First-principles data

* CVZr (space group R3m): r²SCAN ρ$_{ph}$(300 K) in the ab plane 37.40 uOhm cm, phonon-induced electrical resistivity in the c direction at 300 K 35.59 uOhm cm, electron-phonon coupling constant λ 0.604, conduction-electron mean free path at 300 K 2.905 nm